{"formula": "HfO2", "sg": "Pca21", "case": "Mg on Hf's site next to Ta on Hf's site, charge 0, spin 1/2, about C1 symmetry, nucleus: Hf with 7 O at 2.01 to 2.24 Å, 2.24 Å from the atom with the most spin", "xc": "HSE06", "remark": "this charge is never the stable one; the electron may be partly the host's own", "net unpaired spin inside the atomic Voronoi polyhedron [electrons]": -0.012, "net p-electron spin within the atom's projector augmented-wave sphere [electrons]": -0.001, "Nd↑ − Nd↓ in the atom's PAW sphere [electrons]": -0.011}